Within r2SCAN, NbTi5C6 (P-3m1) (remark: without LO-TO splitting) is found to have a highest optical phonon frequency at Γ of 734 cm-1.